Crystal	Case	Theory	Remark	Barrier to permeation (highest point of the easiest path through the glass, relative to the free gas) [eV]	Barrier to diffusion (highest point of the easiest path through the glass, relative to the lowest site) [eV]
a-SiO₂ after densification	one HF molecule, one amorphous cell, at its Si10O10 ring bottleneck, nearest atom 1.87 Å from the center in the gas-free matrix, minimum penetrant–matrix distance H–O 1.58 Å	PBE0-D3(BJ) on r2SCAN+rVV10 geometries	not checked against measurements; the glass is a bond-switching model	0.83	1.24